{"formula": "orthorhombic CaScHf2N4(110) surface", "sg": "Imma, no. 74", "case": "9.1 Å slab", "xc": "HSE06 hybrid DFT", "work function [eV]": 1.83}
{"formula": "BaRh2Zn", "sg": "R-3m", "case": "(11-20) surface, 11.1 Å film", "xc": "HSE06 hybrid DFT", "work function [eV]": 3.18}
{"formula": "monoclinic Co7Ga3(010) surface", "sg": "C2/m, no. 12", "case": "4.0 Å slab", "xc": "HSE06 hybrid DFT", "remark": "doubtful: the cells may be in different spin or electronic states, so their differences needn't come from the stated change", "work function [eV]": 4.34}
{"formula": "orthorhombic ZrTa2C(100) surface", "sg": "Cmmm, no. 65", "case": "7.2 Å slab", "xc": "r2SCAN+rVV10", "work function [eV]": 4.50}
{"formula": "CuGeSiP3", "case": "thin film exposing the (010) face, about 8 Å thick, orientation given in the ordered crystal's axes, with antimony in place of the outermost phosphorus", "xc": "GGA-PBEsol", "work function [eV]": 4.80}
{"formula": "monoclinic FrAgF5(100) surface", "sg": "C2/m, no. 12", "case": "4.4 Å slab", "xc": "HISS", "work function [eV]": 9.36}
{"formula": "orthorhombic Ti3AlO(110) surface", "sg": "Cmcm, no. 63", "case": "5.8 Å slab", "xc": "MS-B86bl", "work function [eV]": 3.36}
{"formula": "perovskite CaRuO3(001) surface", "case": "10.6 Å slab", "xc": "GGA-PBEsol", "remark": "doubtful", "work function [eV]": 4.43}